formula & symmetry & case & functional & result \\
\hline
CdAgCu & No. 74 & (010)-plane biaxial strain: +2%, cell clamped out of plane & PBEsol & density of states within about 0.2 eV of the Fermi level 0.352 states/eV per atom; energy relative to the unstrained cell 8.242 meV/atom; mean in-plane stress, positive in tension 3.985 GPa \\
Ti6GaSb & P-6m2 & at 10 GPa & LDA (VWN) & density of states within about 0.2 eV of the Fermi level 0.973 states/eV per atom \\
RuCoGeSi & No. 31 & - & vdW-DF-cx & density of states within about 0.2 eV of the Fermi level 0.609 states/eV per atom; spin polarisation near the Fermi level -10.28 %; largest spin moment on one atom 0.406 μB \\
LiZrS$_2$ & No. 160 & - & PBE & density of states within about 0.2 eV of the Fermi level 0.383 states/eV per atom; mean Fermi velocity 5.133 10⁵ m/s \\